DFT results

At the N12 level, NaVF$_{3}$ (space group Imma) shows a formation energy per atom of -2.6 eV atom⁻¹.

According to SOGGA, Ti$_{3}$As (space group Pm$\bar{3}$n) has a formation energy per atom of -0.6 eV atom⁻¹.

At the r2SCAN level, TlInAl$_{2}$Po$_{4}$ (space group P4/mcc) shows a formation energy per atom of -0.3 eV atom⁻¹.

According to RPA@r2SCAN, ZrMoCrN$_{3}$ (space group Imm2) (remark: doubtful: it includes the strain energy of another functional's geometry) has a formation energy per atom of -0.6 eV atom⁻¹.

According to PET-OMat-S (machine-learned potential), SrGeSe$_{2}$ (space group Pmc2$_{1}$) has a formation energy per atom of -1.1 eV atom⁻¹.

According to r2SCAN, Sn$_{2}$HgZn$_{2}$Se$_{5}$ (space group R3m) has a formation energy per atom of -0.4 eV atom⁻¹.

According to PBEsol, FeCoNi$_{2}$B$_{4}$ (space group Pm) has a formation energy per atom of -0.4 eV atom⁻¹.

According to r2SCAN, La$_{2}$C$_{2}$N$_{4}$ClF (space group Pm) has a formation energy per atom of -1.7 eV atom⁻¹.

At the r2SCAN+SOC level, CaCdGa$_{3}$ (space group I$\bar{4}$m2) shows a formation energy per atom of -0.4 eV atom⁻¹.

At the MACE-MPA-0 (machine-learned potential) level, GdCdAsO (space group P4/nmm) shows a formation energy per atom of -1.8 eV atom⁻¹.

According to TPSS, RbAuS$_{2}$ (space group Cmcm) has a formation energy per atom of -0.6 eV atom⁻¹.

At the rVV10 level, C$_{4}$H$_{10}$Se (space group P1) shows a formation energy per atom of -0.2 eV atom⁻¹.

At the HSE06 level, TlMgSbBr$_{6}$ (space group P312) shows a formation energy per atom of -1.1 eV atom⁻¹.

According to rVV10, CBr3F3Ge (space group C2/m) has a formation energy per atom of -1.2 eV atom⁻¹.

According to r2SCAN+rVV10, Y2NiO4 (space group I4/mmm) (remark: doubtful: it includes the strain energy of another functional's geometry) has a formation energy per atom of -3.0 eV atom⁻¹.

At the PET-MAD-S 1.6 (machine-learned potential) level, Ta$_{3}$MoC$_{4}$ (space group R$\bar{3}$m) shows a formation energy per atom of -0.5 eV atom⁻¹.

At the WC level, MgAg2TeSe4 (space group Imma) (Imma order with 62% unlike pairs) (remark: doubtful: it includes the strain energy of another functional's geometry) shows a formation energy per atom of -0.3 eV atom⁻¹.

At the PBEsol+D3 level, BaCaAsH (space group P6$_{3}$mc) shows a formation energy per atom of -0.9 eV atom⁻¹.

According to SevenNet-0+D3(BJ) (machine-learned potential), Si3CS8 (space group C2) has a formation energy per atom of -0.3 eV atom⁻¹.

According to r2SCAN, PbGe$_{3}$SSe$_{3}$ (space group Cm) (remark: doubtful: it relaxed to a cell whose proportions differ from the given one's by over 8%) has a formation energy per atom of -0.3 eV atom⁻¹.

According to PBEsol, Ba$_{2}$CuPd$_{3}$Zn$_{4}$ (space group C222) has a formation energy per atom of -0.4 eV atom⁻¹.

At the SevenNet-0 (machine-learned potential) level, CaMgPt$_{4}$ (space group F$\bar{4}$3m) shows a formation energy per atom of -0.8 eV atom⁻¹.

According to r2SCAN, Mg2Ti3GaO8 (space group R-3m) has a formation energy per atom of -2.9 eV atom⁻¹.

At the r2SCAN level, Mn$_{5}$Co$_{6}$In (space group Cmmm) (remark: doubtful: it includes the strain energy of another functional's geometry) shows a formation energy per atom of -0.1 eV atom⁻¹.

At the optB88-vdW level, Mg4Hg2STe5 (space group P3m1) (remark: doubtful: it includes the strain energy of another functional's geometry) shows a formation energy per atom of -0.6 eV atom⁻¹.

According to MACE-MPA-0 (machine-learned potential), Sc$_{2}$CoPb (space group P4/mmm) has a formation energy per atom of -0.3 eV atom⁻¹.

At the PBEsol level, RbNaMnH6 (space group F-43m) shows a formation energy per atom of 0.0 eV atom⁻¹.

According to PBEsol, VCd$_{3}$ (space group Pm$\bar{3}$m) has a formation energy per atom of 0.3 eV atom⁻¹.

At the OFR2 level, PbMoF6 (space group I4/m) (remark: doubtful: it includes the strain energy of another functional's geometry) shows a formation energy per atom of -2.4 eV atom⁻¹.

At the r2SCAN level, Sc$_{2}$In$_{2}$P$_{3}$F$_{3}$ (space group C2) shows a formation energy per atom of -1.9 eV atom⁻¹.

At the PET-OMAD-S+D3(BJ) (machine-learned potential) level, In$_{2}$Ga$_{2}$SSe$_{3}$ (space group Pm) shows a formation energy per atom of -0.5 eV atom⁻¹.

At the r2SCAN level, Cs$_{2}$TlInCl$_{6}$ (space group P4/mmm) shows a formation energy per atom of -1.6 eV atom⁻¹.